First-principles data

When ScNiLiAl in Imm2, No. 44 is calculated with r²SCAN, the density of states within about 0.4 eV of the Fermi level is 0.723 states/eV per atom, the shear modulus (Hill average) is 53.27 GPa, the Young's modulus (Hill average) is 134.5 GPa, the Poisson's ratio (Hill average) is 0.263, the longitudinal speed of sound in a polycrystal is 6.492 km/s and the transverse speed of sound in a polycrystal is 3.683 km/s.
We ran GGA-PBEsol on a neutral palladium-on-lanthanum antisite in BaLaPd2Sb2 in P-3m1, No. 164 (24-site supercell) (remark: doubtful) and found that its density of states within about 0.4 eV of the Fermi level is 0.557 states/eV per atom.
When body-centered cubic molybdenum is calculated with HSE06, the density of states within about 0.4 eV of the Fermi level is 0.477 states/eV per atom.
When In substituting for Ag in Ag2Cu3Al8 in Cmmm (1 in 4) is calculated with vdW-DF-C09, the density of states within about 0.4 eV of the Fermi level is 0.290 states/eV per atom.